First-principles data

r2SCAN predicts that the MgCa3O(210) surface (space group Pm-3m) has a specific surface energy of 0.73 J/m2.